Computed values

Nb2Pt9Au (No. 123), neutral interstitial H atom (H_i), 24 atoms per supercell / DFT (PBEsol) / DOS within ~0.4 eV of E_F 0.463 states/eV per atom
PdNiGe (No. 129) / MS-B86bl / DOS within ~0.4 eV of E_F 0.221 states/eV per atom
L11 PdAg (R-3m) / SG4 / DOS within ~0.4 eV of E_F 0.515 states/eV per atom
TiSn3NbS10 (No. 156) / DFT-LDA / DOS within ~0.4 eV of E_F 0.237 states/eV per atom
CaCuAs (No. 187) / HSEsol / DOS within ~0.4 eV of E_F 0.146 states/eV per atom
RuCoCuAl (F-43m), Ag substituting for Ru, 1 in 8 / r2SCAN meta-GGA / DOS within ~0.4 eV of E_F 0.844 states/eV per atom / spin polarization near the Fermi level -58.73 % / net magnetic moment of the simulation cell (spin only) 13.74 Bohr magnetons / maximum local spin moment 1.516 Bohr magnetons
TiNb6Ga (No. 38), Si on the Ga site (Si_Ga), on 1 of 4 sublattice sites / r2SCAN meta-GGA / DOS within ~0.4 eV of E_F 1.000 states/eV per atom
Si11C (No. 115), neutral native C interstitial (C_i), 48 atoms per supercell / r2SCAN meta-GGA / DOS within ~0.4 eV of E_F 0.098 states/eV per atom
MgNi4Zn (F-43m), neutral Ni-on-Zn antisite, 24-atom cell / SCAN+rVV10 / DOS within ~0.4 eV of E_F 0.986 states/eV per atom
MnAl12 (No. 204) / HSE06 hybrid DFT / DOS within ~0.4 eV of E_F 0.226 states/eV per atom
Ta4AlSi (I422), Mo substituting for Ta, 1 in 16 / r2SCAN meta-GGA / DOS within ~0.4 eV of E_F 0.586 states/eV per atom
PtCu3 (Pm-3m), Rh substituting for Pt, 1 in 8 / vdW-DF2 / DOS within ~0.4 eV of E_F 0.533 states/eV per atom
Ta2Pt9Ag (No. 123), neutral Pt vacancy (V_Pt) (site 1 of 4), 24 atoms per supercell / r2SCAN meta-GGA / DOS within ~0.4 eV of E_F 0.448 states/eV per atom
gamma′-Ni3Al (No. 221), Li on the Al site (Li_Al), on 1 of 8 sublattice sites / HSEsol / DOS within ~0.4 eV of E_F 0.234 states/eV per atom / spin polarization near the Fermi level -21.26 % / net magnetic moment of the simulation cell (spin only) 9.585 Bohr magnetons / maximum local spin moment 0.530 Bohr magnetons
Y6Te3Se2 (No. 12), neutral Y vacancy (V_Y) (next to 3 Se and 3 Te), 33 atoms per supercell / r²SCAN+rVV10 / DOS within ~0.4 eV of E_F 0.589 states/eV per atom
Ca2SnBiO6 (No. 146), neutral interstitial H atom (H_i), 30 atoms per supercell / r²SCAN+SOC / DOS within ~0.4 eV of E_F 0.060 states/eV per atom
Sr2Pd4Sn3As (No. 115) / DFT (PBEsol) / DOS within ~0.4 eV of E_F 0.484 states/eV per atom
Sc3CoAl3Sn2 (No. 157) / MS-PBEl / DOS within ~0.4 eV of E_F 0.425 states/eV per atom
LaAlGe (P-6m2) / DFT (PBEsol) / DOS within ~0.4 eV of E_F 0.306 states/eV per atom
Sn2Ge7C3 (No. 8), P on the C site (P_C) (site 2 of 3), on 1 of 9 sublattice sites / SOGGA11 / DOS within ~0.4 eV of E_F 0.134 states/eV per atom
AgInSe2 (No. 166), Sc on the Ag site (Sc_Ag), on 1 of 7 sublattice sites / N12 / DOS within ~0.4 eV of E_F 0.165 states/eV per atom
Si7C (Pm) / r2SCAN meta-GGA / DOS within ~0.4 eV of E_F 0.072 states/eV per atom
La2Ir4AlSn3 (P-4m2), neutral La vacancy, 30-atom cell / DFT (PBEsol) / DOS within ~0.4 eV of E_F 0.589 states/eV per atom
Ir5Rh3 (Cmmm), Ag substituting for Rh (next to 10 Ir and 2 Rh), 1 in 12 / SG4 / DOS within ~0.4 eV of E_F 1.124 states/eV per atom
La2AuGe (No. 11), neutral Au antisite on the Ge site (Au_Ge), 32 atoms per supercell / r2SCAN meta-GGA / DOS within ~0.4 eV of E_F 0.901 states/eV per atom
TaPd12Sn3 (No. 123), Al on the Sn site (Al_Sn) (site 2 of 2), on 1 of 6 sublattice sites / r2SCAN meta-GGA / DOS within ~0.4 eV of E_F 0.223 states/eV per atom
Sc8Te3S5Se2 (No. 1) / DFT (PBEsol) / DOS within ~0.4 eV of E_F 0.437 states/eV per atom / energy of mixing ΔE_mix (reference states: Sc4Te4Se and Sc4S4Se, both in space group C2/m) 32.99 meV per atom
SrMg2Sn4 (No. 2) / mTASK / DOS within ~0.4 eV of E_F 0.302 states/eV per atom
MgRh3In2 (No. 164), Zn on the In site (Zn_In), on 1 of 12 sublattice sites / HSE06 hybrid DFT / DOS within ~0.4 eV of E_F 0.249 states/eV per atom
Ba2AlTe4 (P21/m), Br substituting for Te (site 1 of 3), 1 in 16 / r²SCAN+SOC (remark: doubtful) / DOS within ~0.4 eV of E_F 0.122 states/eV per atom
Ca4Ir (No. 221), Fe on the Ir site (Fe_Ir), on 1 of 8 sublattice sites / r2SCAN meta-GGA / DOS within ~0.4 eV of E_F 0.611 states/eV per atom / spin polarization near the Fermi level 1.21 % / maximum local spin moment 2.899 Bohr magnetons
SrMgAl2Si2 (P-3m1) / DFT (PBEsol) / DOS within ~0.4 eV of E_F 0.306 states/eV per atom / energy of mixing ΔE_mix (reference states: SrMgSi4 and SrMgAl4, both in space group P6/mmm) -94.72 meV per atom